According to rev-vdW-DF2//r2SCAN+rVV10, the etch step (*Ge)(*GeH)2GeCl + HCl(g) → (*GeH)2GeCl2 + *GeH (HCl breaking the Ge-Ge back bond) on Ge(110) surface with each topmost Ge atom bonded to one H atom (1.36 nm² surface cell) (remark: r2SCAN+rVV10 missed its lab check on barriers) has an activation barrier relative to the adsorbed reactants of 1.70 eV, an energy of the transition state with respect to the infinitely separated reactants of 1.49 eV and an activation energy of the reverse reaction of 1.60 eV.
At the HSE06-D3(BJ)//r2SCAN+rVV10 level, the reaction SiH3Cl(g) → SiH2Cl* + H* (dissociative adsorption) at two top atoms that face each other across a trough (bare Si and bare Si) on otherwise H-covered Si(110) (1.25 nm² cell) (remark: r2SCAN+rVV10 missed its lab check on barriers) shows an activation barrier relative to the adsorbed state of 0.12 eV, an E<sub>TS</sub> − E(separated reactants) of -0.24 eV, a reverse reaction barrier of 2.35 eV and an overall barrier height, largest energy difference between any state and a later, higher one of 0.12 eV.
At the r2SCAN+rVV10 level, the etch step (*O)2Si(OH)2 + H2O(g) → (*O)Si(OH)3 + *OH (H2O breaking the Si-O back bond, with a neighbouring group of the surface as the proton's relay; once the site has reacted with 1 H2O) on (101) surface of α-cristobalite SiO<sub>2</sub> with a single-silanol density of 4.9 nm⁻² (1.63 nm² surface cell) (remark: this method missed its lab check on barriers; a higher saddle may lie on the way) shows an activation barrier relative to the adsorbed reactants of 1.95 eV, an energy of the transition state with respect to the infinitely separated reactants of 1.22 eV and an activation energy of the reverse reaction of 1.37 eV.
According to RPBE//r2SCAN+rVV10, the reaction N-SiBr3* + NH3 → N-SiBr2(NH2)* + HBr (co-reactant's ligand exchange; following N-H* + SiBr4 → N-SiBr3* + HBr; the grafted Si is bonded to one NH of the surface) on β-phase Si<sub>3</sub>N<sub>4</sub>(0001) at coverages of 6.0 NH<sub>2</sub> nm⁻² and 6.0 NH nm⁻² (1.50 nm² supercell) (remark: r2SCAN+rVV10 missed its lab check on barriers) has an activation barrier, largest rise from a minimum to a saddle of 0.59 eV, a barrier height measured from the separated reactants of 0.74 eV, a reverse barrier, largest rise from a minimum to a saddle of 0.56 eV and an overall barrier for reaction and desorption, taken as the largest uphill energy difference from any earlier to any later state of 0.74 eV.
At the RPBE//r2SCAN+rVV10 level, the etch step CH3F(g) → CH3 (on 1 O) + F (on 1 Al), with the surface's O-Al and O-Al formed, and O-Al parted (CH3F breaking its C-F bond) on bare amorphous Al2O3 (1.11 nm² cell) (remark: not checked against measurements; one patch of a glass that a learned potential made) shows an activation barrier relative to the adsorbed reactants of 1.08 eV, an energy of the transition state with respect to the infinitely separated reactants of 0.69 eV and an activation energy of the reverse reaction of 2.10 eV.
According to rev-vdW-DF2//r2SCAN+rVV10, the etch step (*Si)2GeCl2 → the surface without it + GeCl2(g) (GeCl2 leaving; once the site has reacted with 1 HCl) on (100) surface of Si<sub>0.5</sub>Ge<sub>0.5</sub> in the 2×1 reconstruction with one Cl at each end of every dimer (at the Ge that starts bonded to Cl at 2.17, Cl at 2.19, Si at 2.41 and Si at 2.43 Å, whose 2.43 Å bond breaks, whose 2.41 Å bond breaks, 1.22 nm² cell) (remark: r2SCAN+rVV10 missed its lab check on barriers; includes the strain of a crowded layer; one random arrangement of the alloy) has an activation energy of 1.22 eV, a reverse activation energy from an intermediate of 0.82 eV and an overall reaction barrier, taken as the greatest climb from any state to a later one on the energy profile including desorption of 1.56 eV.
According to r2SCAN+rVV10, the ligand transfer Cl* + Sn(acac)2 → acac* + SnCl(acac), which hands acac to a top La atom (originally bonded to 8 Cl) on (10-10) surface of LaCl<sub>3</sub> (1.96 nm² surface cell) (remark: this method missed its lab check on barriers) has a barrier height above an intermediate of 0.29 eV, an E<sub>TS</sub> − E<sub>separated</sub> reactants of -1.08 eV and a transition-state energy relative to the adsorbed products of 0.47 eV.
According to HSE06-D3(BJ)//r2SCAN+rVV10, the reaction OH* + NH3 → NH2* + H2O (surface group's replacement) on hydroxylated anatase TiO<sub>2</sub>(001) (4.7 terminal OH nm⁻²) (1.28 nm² surface cell) (remark: not checked against measurements; a barrierless path may exist; the barrier may be largely the molecule's release from another site) has an activation barrier relative to the adsorbed state of 1.28 eV, an E<sub>TS</sub> − E(separated reactants) of 0.45 eV, an energy barrier of the reverse surface reaction, from adsorbed products of 0.12 eV and an energetic span of the reaction path, desorption included (largest rise from any state to a later one) of 1.57 eV.